Simulation summary

compound, space group, case, experiment, method, result
Ti2Ag(101) slab, I4/mmm, 11.4 Å slab, -, PBEsol, "near-Fermi-level density of states (DOS, window half-width ≈ 0.2 eV) 1.116 states/eV per atom"
Ni2B(101) slab, I4/mcm, 8.0 Å slab, -, PBEsol, "near-Fermi-level density of states (DOS, window half-width ≈ 0.2 eV) 0.615 states/eV per atom"
monoclinic CoGe(100) slab, -, 17.0 Å slab, -, PBE, "near-Fermi-level density of states (DOS, window half-width ≈ 0.2 eV) 0.668 states/eV per atom"
ZrMoTe8, P422, "(100) surface, 6.5 Å film", -, vdW-DF-C09, "near-Fermi-level density of states (DOS, window half-width ≈ 0.2 eV) 0.767 states/eV per atom"
WMo(010) slab, Cmmm, 4.4 Å slab, -, RPBE, "near-Fermi-level density of states (DOS, window half-width ≈ 0.2 eV) 1.042 states/eV per atom"
TaSiC2(11-20) slab, R3m, 8.0 Å slab, -, rev-vdW-DF2, "near-Fermi-level density of states (DOS, window half-width ≈ 0.2 eV) 0.240 states/eV per atom"
PtSeTe(010) slab, Cm, 7.8 Å slab, -, r2SCAN, "near-Fermi-level density of states (DOS, window half-width ≈ 0.2 eV) 0.512 states/eV per atom"
Pd2Ni3, -, "(100) slab, parent-cubic {211} orientation, thickness of about 7 Å, with replacement of the outermost palladium by platinum", -, PBEsol, "near-Fermi-level density of states (DOS, window half-width ≈ 0.2 eV) 1.741 states/eV per atom; spin polarization near the Fermi level -73.75 %; largest local magnetic moment (spin contribution) 0.865 μB"
Ta3CN2, Amm2, -, -, rev-vdW-DF2, "near-Fermi-level density of states (DOS, window half-width ≈ 0.2 eV) 0.220 states/eV per atom"
MnRh, Pm-3m, -, "MnRh (tetragonal CuAu (L1_0) type, P4/mmm): ordered moment 2.3 μB (for Mn, 77 K, neutron diffraction)", PBEsol, "near-Fermi-level density of states (DOS, window half-width ≈ 0.2 eV) 0.766 states/eV per atom; average Fermi velocity 4.104 10⁵ m/s; spin polarization near the Fermi level 76.34 %; largest local magnetic moment (spin contribution) 3.385 μB"
NiFe(001) slab, C2/m, 4.3 Å slab, -, vdW-DF-C09, "near-Fermi-level density of states (DOS, window half-width ≈ 0.2 eV) 1.039 states/eV per atom; spin polarization near the Fermi level -67.84 %; largest local magnetic moment (spin contribution) 2.933 μB"
FeBC, P63mc, -, -, LDA, "near-Fermi-level density of states (DOS, window half-width ≈ 0.2 eV) 0.598 states/eV per atom; spin polarization near the Fermi level -21.33 %; largest local magnetic moment (spin contribution) 2.221 μB"